At the r²SCAN+rVV10 level, a surface Ga atom (bonded to 3 N, and to O of the adsorbate; 0.1 Å above the adsorbate-free surface's top heavy atom) beside reacted iPrOH (split into C3H7O (on Ga) and H (on N)) on clean (10-10) surface of GaN (θ = 1.01 nm⁻²) (remark: other products may be lower) shows a shortest bond length Ga-N of 1.94 Å, a longest bond length Ga-N of 1.96 Å and a bond length Ga-O (to the adsorbate) of 1.80 Å.